{"formula": "a single Pt adatom on Ag(111) under 3% of biaxial tension", "xc": "r2SCAN+rVV10", "distance to the nearest Ag atom (at its lowest site) [Å]": 2.60, "height above the clean surface's outermost atom (at its lowest site) [Å]": 1.80, "Bader charge (at its lowest site) [e]": -0.45, "magnitude of its Hirshfeld spin moment (at its lowest site) [μB]": 0.00, "energy in the hcp hollow less that in the fcc hollow [eV]": 0.054}